Relaxed structures from a DFT study of the P vacancy at the In core of the 30° Shockley partial in InP (F-43m)

They can include metastable forms and reference structures, such as a clean host or a free molecule. Learned potentials proposed many of the starting structures, and made any amorphous part.

The defect in the perfect supercell (In288P287, charge -3), relaxed in r2SCAN:
575
Lattice="21.7031 -20.4618 0 21.7031 20.4618 0 0 0 16.707" pbc="T T T"
P 21.702 -17.907 0.006
In 24.108 -17.05 0.002
P 16.886 -14.495 0.006
P 24.122 -14.491 -0.001
In 19.294 -13.647 0.002
P 12.058 -11.088 0.005
P 19.297 -11.086 0.001
In 14.47 -10.238 0.003
P 14.47 -7.676 0.002
In 9.645 -6.822 0.004
In 16.883 -6.824 -0.001
P 9.645 -4.262 0.004
In 4.814 -3.41 0.007
In 12.055 -3.408 0
P 4.821 -0.851 0.005
P 40.985 -0.86 0.009
P 33.747 -0.767 0.028
In 7.23 0.006 0.002
In 43.383 -0.008 0.008
P 7.237 2.564 -0.001
P 28.941 2.552 0.002
P 36.182 2.562 0.011
In 31.359 3.399 0.005
In 38.583 3.402 0.004
P 31.348 5.967 0.006
In 26.529 6.816 0.002
In 33.763 6.81 0.007
P 26.526 9.377 0.004
In 21.694 10.235 0.001
In 28.936 10.229 0.006
P 21.699 12.79 0.004
P 28.937 12.789 0.006
In 16.842 13.642 0.022
In 24.104 13.643 0.007
P 24.111 16.201 0.01
In 19.295 17.04 0.032
P 38.637 -4.283 0.081
P 34.92 -4.191 1.924
P 32.578 -7.637 2.041
In 34.999 -6.741 1.977
In 30.239 -3.429 1.998
P 15.662 9.408 2.043
In 20.489 -17.062 2.094
P 20.502 -14.498 2.092
P 27.739 -14.485 2.083
In 15.675 -13.651 2.094
In 22.912 -13.641 2.087
P 15.677 -11.087 2.093
P 22.92 -11.082 2.084
P 30.158 -11.065 2.071
In 10.853 -10.236 2.094
In 18.089 -10.236 2.089
In 25.337 -10.222 2.077
In 32.573 -10.182 2.057
P 10.852 -7.675 2.093
P 18.089 -7.676 2.087
P 25.345 -7.666 2.075
In 13.264 -6.823 2.09
In 20.503 -6.824 2.084
In 27.77 -6.806 2.054
P 6.027 -4.261 2.096
P 13.261 -4.264 2.088
P 20.498 -4.266 2.084
P 27.78 -4.25 2.064
In 37.35 -3.451 2.109
In 8.436 -3.408 2.092
In 15.673 -3.41 2.085
In 22.915 -3.414 2.083
P 1.203 -0.854 2.096
P 15.674 -0.852 2.083
P 22.913 -0.855 2.082
P 30.151 -0.858 2.086
P 37.366 -0.868 2.09
P 8.439 -0.849 2.09
In 3.608 0.002 2.094
In 10.85 0.009 2.086
In 18.088 0.002 2.081
In 25.333 -0.006 2.081
In 32.56 0.014 2.103
In 39.765 -0.024 2.095
P 39.788 2.547 2.097
P 3.619 2.561 2.09
P 10.853 2.565 2.083
P 18.087 2.558 2.079
P 25.324 2.555 2.086
P 32.547 2.583 2.113
In 6.028 3.42 2.087
In 13.264 3.429 2.079
In 20.5 3.412 2.081
In 27.742 3.401 2.09
In 34.968 3.396 2.095
P 13.263 5.982 2.072
P 20.498 5.967 2.081
P 27.734 5.964 2.092
P 34.968 5.964 2.098
In 8.449 6.845 2.077
In 22.909 6.821 2.087
In 30.147 6.816 2.095
In 15.67 6.857 2.067
P 22.908 9.378 2.088
P 30.143 9.378 2.094
In 18.081 10.232 2.089
In 25.317 10.231 2.092
P 18.089 12.775 2.095
P 25.32 12.789 2.095
In 20.486 13.641 2.095
In 27.728 13.642 2.095
P 20.518 16.196 2.123
In 22.913 17.047 2.113
In 31.38 -6.807 4.134
P 31.368 -4.253 4.146
In 26.561 -3.418 4.15
In 33.805 -3.434 4.093
In 14.473 10.269 4.139
P 14.455 12.821 4.109
P 21.702 -17.909 4.184
In 24.109 -17.053 4.179
P 16.881 -14.502 4.183
P 24.119 -14.494 4.177
In 19.291 -13.65 4.179
In 26.531 -13.634 4.172
P 12.058 -11.087 4.184
P 19.297 -11.088 4.177
P 26.536 -11.078 4.169
In 14.47 -10.237 4.181
In 21.71 -10.233 4.172
In 28.953 -10.215 4.16
P 14.469 -7.676 4.179
P 21.714 -7.674 4.17
P 28.954 -7.662 4.156
In 9.646 -6.822 4.182
In 16.882 -6.825 4.175
In 24.133 -6.82 4.162
P 9.645 -4.262 4.181
P 16.877 -4.266 4.173
P 24.132 -4.262 4.164
P 38.571 -4.261 4.219
In 4.823 -3.409 4.191
In 12.056 -3.408 4.177
In 19.29 -3.414 4.169
P 4.821 -0.85 4.183
P 12.056 -0.85 4.175
P 19.293 -0.857 4.168
P 26.531 -0.856 4.171
P 33.759 -0.862 4.186
P 40.987 -0.858 4.19
In 7.23 0.006 4.179
In 14.468 0.007 4.171
In 21.709 -0.003 4.169
In 28.953 -0.016 4.169
In 36.172 -0.024 4.178
P 36.17 2.547 4.189
P 7.236 2.563 4.176
P 14.468 2.563 4.168
P 21.705 2.555 4.17
P 28.94 2.552 4.181
In 9.647 3.424 4.171
In 16.88 3.422 4.165
In 24.12 3.406 4.173
In 31.351 3.415 4.198
In 38.578 3.393 4.183
P 9.65 5.979 4.167
P 16.876 5.976 4.155
P 24.117 5.965 4.175
P 31.346 5.977 4.193
In 12.062 6.847 4.161
In 19.291 6.821 4.172
In 26.53 6.817 4.18
In 33.763 6.811 4.186
P 12.061 9.397 4.153
P 19.293 9.372 4.176
P 26.527 9.377 4.18
In 21.7 10.231 4.179
In 28.938 10.228 4.184
P 21.704 12.786 4.184
P 28.939 12.789 4.183
In 16.872 13.646 4.172
In 24.11 13.64 4.186
P 24.122 16.198 4.202
In 19.274 17.041 4.196
In 21.689 20.452 4.186
In 32.567 -10.21 6.247
P 32.559 -7.66 6.243
In 27.752 -6.817 6.247
In 34.978 -6.8 6.218
In 22.913 -3.416 6.247
In 30.176 -3.421 6.242
P 18.087 2.553 6.25
In 15.675 6.838 6.246
P 15.669 9.391 6.236
In 20.487 -17.064 6.273
P 20.497 -14.502 6.269
P 27.735 -14.491 6.261
In 15.672 -13.657 6.272
In 22.908 -13.646 6.265
P 15.675 -11.093 6.269
P 22.913 -11.086 6.262
P 30.15 -11.075 6.253
In 18.087 -10.24 6.265
In 25.329 -10.229 6.258
P 10.852 -7.676 6.271
P 18.088 -7.679 6.263
P 25.33 -7.672 6.255
In 13.264 -6.824 6.268
In 20.503 -6.826 6.258
P 6.03 -4.261 6.279
P 13.262 -4.265 6.266
P 20.496 -4.267 6.255
P 27.745 -4.26 6.25
P 34.943 -4.248 6.265
In 8.439 -3.408 6.272
In 15.674 -3.411 6.262
In 37.36 -3.431 6.312
P 1.198 -0.856 6.278
P 15.673 -0.853 6.26
P 22.911 -0.857 6.257
P 30.147 -0.858 6.264
P 37.365 -0.863 6.287
P 8.439 -0.85 6.268
In 3.605 -0.003 6.272
In 10.85 0.007 6.263
In 18.088 -0.002 6.255
In 25.329 -0.007 6.259
In 32.573 -0.031 6.286
In 39.772 -0.022 6.282
P 32.554 2.541 6.278
P 39.782 2.545 6.277
P 3.615 2.556 6.269
P 10.852 2.563 6.26
P 25.321 2.554 6.263
In 6.025 3.415 6.265
In 13.264 3.423 6.257
In 20.501 3.407 6.259
In 27.739 3.402 6.268
In 34.967 3.386 6.282
P 13.263 5.977 6.252
P 20.5 5.962 6.259
P 27.732 5.965 6.27
P 34.965 5.954 6.275
In 8.445 6.834 6.257
In 22.91 6.818 6.263
In 30.145 6.817 6.282
P 22.912 9.375 6.266
P 30.142 9.379 6.276
In 18.082 10.237 6.26
In 25.32 10.229 6.27
In 32.556 10.224 6.274
P 18.082 12.79 6.265
P 25.325 12.787 6.272
In 20.488 13.641 6.27
In 27.731 13.642 6.271
P 20.483 16.198 6.295
In 22.891 17.045 6.284
P 26.53 -11.084 8.347
In 28.947 -10.223 8.346
P 21.704 -7.68 8.347
P 28.944 -7.67 8.34
In 24.121 -6.826 8.344
P 16.88 -4.267 8.35
P 24.103 -4.268 8.337
P 31.354 -4.261 8.342
In 19.295 -3.415 8.346
In 26.521 -3.419 8.331
P 19.291 -0.857 8.346
P 26.53 -0.857 8.346
In 14.468 0.004 8.348
In 21.708 -0.006 8.347
P 14.468 2.559 8.345
P 21.703 2.552 8.348
In 9.644 3.419 8.35
In 16.884 3.408 8.338
P 9.648 5.972 8.346
P 16.884 5.959 8.327
In 12.061 6.836 8.344
In 19.292 6.823 8.345
P 12.058 9.386 8.339
P 19.293 9.376 8.347
In 14.472 10.249 8.335
P 14.461 12.798 8.311
P 21.695 -17.914 8.363
In 24.104 -17.058 8.358
P 16.877 -14.509 8.362
P 24.113 -14.499 8.354
In 19.286 -13.656 8.359
In 26.526 -13.64 8.351
P 12.058 -11.096 8.361
P 19.291 -11.093 8.354
In 14.469 -10.243 8.359
In 21.704 -10.239 8.351
P 14.47 -7.681 8.355
In 9.645 -6.822 8.359
In 16.882 -6.827 8.352
In 31.369 -6.816 8.351
P 9.647 -4.263 8.359
P 38.547 -4.263 8.421
In 4.809 -3.411 8.365
In 12.057 -3.409 8.355
In 33.795 -3.447 8.437
P 4.817 -0.853 8.361
P 12.056 -0.851 8.352
P 33.755 -0.877 8.383
P 40.977 -0.865 8.377
In 7.227 0.002 8.356
In 28.955 -0.013 8.359
In 36.167 -0.038 8.396
In 43.382 -0.015 8.368
P 36.165 2.535 8.373
P 7.233 2.559 8.353
P 28.939 2.551 8.356
In 24.118 3.404 8.352
In 31.365 3.378 8.378
In 38.572 3.386 8.37
P 31.35 5.949 8.365
P 24.114 5.964 8.354
In 26.526 6.815 8.358
In 33.762 6.8 8.367
P 26.526 9.376 8.359
In 21.7 10.232 8.353
In 28.935 10.232 8.361
P 21.708 12.787 8.355
P 28.937 12.791 8.362
In 16.871 13.645 8.358
In 24.112 13.641 8.359
P 24.103 16.199 8.375
In 19.255 17.033 8.391
P 20.492 -14.509 10.447
P 27.733 -14.495 10.438
In 22.902 -13.652 10.443
P 15.673 -11.099 10.447
P 22.908 -11.092 10.439
P 30.15 -11.08 10.433
In 18.084 -10.244 10.444
In 25.323 -10.235 10.437
In 32.567 -10.202 10.434
P 10.852 -7.676 10.446
P 18.086 -7.682 10.441
P 25.321 -7.679 10.432
P 32.562 -7.66 10.439
In 13.264 -6.824 10.443
In 20.5 -6.828 10.437
In 27.742 -6.822 10.434
In 34.992 -6.785 10.422
P 13.264 -4.265 10.442
P 20.496 -4.269 10.435
P 27.704 -4.268 10.417
In 8.435 -3.409 10.446
In 15.676 -3.411 10.439
In 22.914 -3.418 10.434
In 30.13 -3.424 10.426
P 8.437 -0.852 10.444
P 15.674 -0.853 10.437
P 22.911 -0.858 10.435
P 30.149 -0.862 10.442
In 3.599 -0.006 10.45
In 10.848 0.005 10.441
In 18.088 0 10.435
In 25.331 -0.01 10.437
P 3.612 2.553 10.446
P 10.85 2.56 10.438
P 18.085 2.556 10.433
P 25.321 2.551 10.439
In 6.022 3.411 10.442
In 13.262 3.42 10.435
In 20.499 3.41 10.436
In 27.739 3.398 10.446
P 13.263 5.971 10.433
P 20.496 5.966 10.437
P 27.732 5.962 10.445
In 8.443 6.832 10.435
In 15.682 6.815 10.416
In 22.907 6.82 10.441
In 30.144 6.815 10.445
P 15.684 9.356 10.405
P 22.907 9.377 10.444
P 30.142 9.377 10.447
In 18.081 10.24 10.436
In 25.316 10.23 10.446
In 32.555 10.224 10.447
P 18.098 12.789 10.436
In 20.493 13.644 10.442
In 27.726 13.642 10.45
In 20.477 -17.073 10.453
In 15.669 -13.665 10.453
P 6.026 -4.262 10.45
P 1.191 -0.859 10.458
P 37.35 -0.89 10.489
In 32.6 -0.085 10.529
In 39.748 -0.037 10.473
P 32.555 2.506 10.464
P 39.775 2.534 10.458
In 34.962 3.366 10.474
P 34.964 5.94 10.455
P 25.319 12.788 10.45
P 20.462 16.199 10.488
In 22.87 17.043 10.463
P 34.881 -4.246 10.606
In 37.311 -3.472 10.553
P 14.504 12.739 12.448
P 21.692 -17.921 12.539
In 24.099 -17.063 12.535
P 16.874 -14.523 12.54
P 24.111 -14.504 12.531
In 19.281 -13.662 12.537
In 26.523 -13.646 12.528
P 12.058 -11.09 12.535
P 19.29 -11.098 12.532
P 26.525 -11.093 12.524
In 14.469 -10.239 12.534
In 21.703 -10.241 12.529
In 28.941 -10.232 12.526
P 14.47 -7.678 12.532
P 21.704 -7.681 12.526
P 28.934 -7.688 12.518
In 9.645 -6.822 12.534
In 16.882 -6.826 12.529
In 24.122 -6.826 12.523
P 9.645 -4.263 12.534
P 16.88 -4.266 12.527
P 24.114 -4.268 12.522
P 31.264 -4.283 12.502
In 4.811 -3.411 12.538
In 12.056 -3.409 12.53
In 19.294 -3.414 12.525
In 26.538 -3.42 12.524
P 4.818 -0.853 12.537
P 12.056 -0.852 12.529
P 19.293 -0.856 12.524
P 26.53 -0.858 12.525
In 7.227 0.003 12.533
In 14.469 0.005 12.526
In 21.709 -0.004 12.524
In 28.958 -0.023 12.539
In 43.367 -0.024 12.547
P 28.94 2.547 12.531
P 7.233 2.559 12.53
P 14.468 2.56 12.524
P 21.704 2.554 12.525
In 9.643 3.421 12.527
In 16.881 3.417 12.523
In 24.12 3.405 12.528
In 31.355 3.403 12.531
P 9.647 5.973 12.524
P 16.877 5.969 12.52
P 24.115 5.964 12.529
P 31.346 5.968 12.532
In 12.056 6.845 12.522
In 19.288 6.827 12.524
In 26.528 6.816 12.533
In 33.761 6.808 12.537
P 12.06 9.388 12.521
P 19.288 9.379 12.527
P 26.525 9.376 12.535
In 14.481 10.227 12.496
In 21.694 10.237 12.531
In 28.936 10.228 12.536
P 21.697 12.791 12.539
P 28.937 12.788 12.537
In 24.102 13.64 12.539
In 16.863 13.674 12.508
P 24.109 16.198 12.541
In 31.355 -6.818 12.557
P 33.753 -1.044 12.588
P 40.967 -0.877 12.557
In 36.125 -0.103 12.616
P 36.16 2.491 12.555
In 38.559 3.367 12.554
In 19.168 17.018 12.575
P 38.459 -4.249 12.699
In 33.756 -3.75 13.066
In 35.139 -6.263 14.328
In 20.467 -17.083 14.625
P 20.492 -14.514 14.623
P 27.745 -14.483 14.615
In 15.673 -13.655 14.624
In 22.901 -13.652 14.618
P 15.676 -11.09 14.622
P 22.91 -11.092 14.616
P 30.184 -11.051 14.604
In 18.087 -10.239 14.619
In 25.325 -10.232 14.613
In 32.598 -10.106 14.6
P 10.852 -7.676 14.623
P 18.088 -7.678 14.617
P 25.326 -7.676 14.611
P 32.723 -7.563 14.575
In 13.264 -6.824 14.62
In 20.502 -6.825 14.614
In 27.748 -6.819 14.609
P 6.027 -4.262 14.625
P 13.263 -4.264 14.619
P 20.498 -4.267 14.613
P 27.722 -4.263 14.619
In 8.436 -3.409 14.622
In 15.675 -3.41 14.616
In 22.915 -3.416 14.612
In 30.162 -3.448 14.631
P 1.199 -0.857 14.629
P 8.439 -0.851 14.62
P 15.674 -0.853 14.614
P 22.912 -0.856 14.613
P 30.16 -0.867 14.617
In 39.684 -0.085 14.636
In 3.604 -0.001 14.625
In 10.849 0.007 14.617
In 18.088 0.001 14.612
In 25.333 -0.01 14.615
In 32.594 -0.008 14.605
P 39.771 2.505 14.633
P 3.618 2.559 14.622
P 10.852 2.562 14.614
P 18.086 2.557 14.611
P 25.324 2.553 14.616
P 32.548 2.564 14.616
In 6.028 3.422 14.619
In 13.263 3.425 14.611
In 20.5 3.411 14.613
In 27.743 3.4 14.619
In 34.966 3.389 14.628
P 13.264 5.976 14.607
P 20.497 5.967 14.612
P 27.733 5.964 14.621
P 34.966 5.959 14.625
In 15.675 6.844 14.61
In 22.908 6.822 14.617
In 30.146 6.815 14.624
In 8.455 6.858 14.612
P 15.669 9.388 14.607
P 22.906 9.378 14.62
P 30.143 9.377 14.624
In 25.315 10.23 14.623
In 32.555 10.225 14.624
In 18.073 10.256 14.611
P 18.067 12.8 14.619
P 25.319 12.789 14.626
In 20.467 13.644 14.627
In 27.726 13.641 14.625
P 20.485 16.199 14.63
In 22.885 17.044 14.627
P 37.327 -1.049 14.661
In 36.903 -3.757 14.913
In 34.083 -3.293 16.168
P 14.414 12.893 16.542
In 31.43 -6.744 16.619
P 31.528 -4.195 16.646
In 26.534 -13.627 16.701
P 26.548 -11.071 16.697
In 21.709 -10.234 16.704
In 28.967 -10.196 16.683
P 21.709 -7.675 16.703
P 28.995 -7.642 16.681
In 24.126 -6.822 16.699
P 16.88 -4.265 16.704
P 24.113 -4.264 16.703
In 19.295 -3.413 16.702
In 26.535 -3.417 16.704
P 12.057 -0.85 16.705
P 19.293 -0.855 16.701
P 26.535 -0.855 16.703
In 14.468 0.006 16.702
In 21.709 -0.003 16.701
In 28.965 -0.015 16.696
In 36.168 -0.011 16.679
P 14.468 2.562 16.7
P 21.706 2.555 16.701
In 9.647 3.428 16.702
In 16.881 3.419 16.699
In 24.121 3.406 16.704
P 9.655 5.982 16.698
P 16.88 5.971 16.696
P 24.116 5.966 16.705
In 19.29 6.83 16.7
In 12.064 6.863 16.69
P 12.068 9.41 16.68
P 19.287 9.381 16.699
In 14.458 10.352 16.663
